Computed values

AlAs, (110)-oriented slab, ~12 Å thick
functional: PBE0@PBE
calculated direct band gap: 2.926 eV